Simulation summary

When monoclinic Cu$_3$In$_2$GaO$_6$ (C2/m, #12) is calculated with PBEsol, the ΔH$_f$ is -1.22 eV per atom.
We ran PBEsol on WGeSi (F222) and found that its ΔH$_f$ is -0.08 eV per atom.